Simulation summary

CI3F (space group #62), lattice parameters set to CBr3F values
functional: r2SCAN+D3(BJ)+SOC
directional harmonic mean hole mass ⟨1/mh*⟩⁻¹: 0.579 m_0

Mg2Pb3S3Se2 (space group #44)
functional: LAK
directional harmonic mean hole mass ⟨1/mh*⟩⁻¹: 0.283 m_0

AlAgMo2O8 (space group P-3m1), on the lattice of ScAgMo2O8
functional: r2SCAN+rVV10
remark: doubtful
directional harmonic mean hole mass ⟨1/mh*⟩⁻¹: 6.908 m_0

ordered Rb0.5K0.5CO (space group #63), [010] axis strained uniaxially by +1.5%
functional: HSE
remark: doubtful
directional harmonic mean hole mass ⟨1/mh*⟩⁻¹: 2.767 m_0

Lu3NbO7 (space group #62)
functional: r²SCAN
directional harmonic mean hole mass ⟨1/mh*⟩⁻¹: 1.855 m_0

SrNiYTaO6 (space group #216)
functional: GGA-PBEsol
remark: doubtful
directional harmonic mean hole mass ⟨1/mh*⟩⁻¹: 0.755 m_0

C8H6N2O2Se4 (space group #2), -0.8% isotropic strain within the (100) plane
functional: DFT-LDA
directional harmonic mean hole mass ⟨1/mh*⟩⁻¹: 0.459 m_0

ordered Hf0.5Zr0.25Ti0.25O2 (space group #12), +0.5% isotropic strain within the (001) plane
functional: r²SCAN
directional harmonic mean hole mass ⟨1/mh*⟩⁻¹: 2.100 m_0
strain energy Es: 0.547 meV atom⁻¹
⟨σ∥⟩ (tension positive): 1.628 GPa

Mg3P2O8 (space group #64), lattice parameters set to Mg3V2O8 values
functional: r²SCAN
remark: doubtful
directional harmonic mean hole mass ⟨1/mh*⟩⁻¹: 2.993 m_0

Sr2TeSeV4O16 (space group #12), under 1.5 GPa
functional: r²SCAN
remark: doubtful
directional harmonic mean hole mass ⟨1/mh*⟩⁻¹: 2.208 m_0

Cs3TeO3F3 (space group #146)
functional: r²SCAN
remark: doubtful
directional harmonic mean hole mass ⟨1/mh*⟩⁻¹: 7.465 m_0

RuF2Cl2 (space group #65)
functional: rVV10
remark: not the ground state; doubtful
directional harmonic mean hole mass ⟨1/mh*⟩⁻¹: 1.632 m_0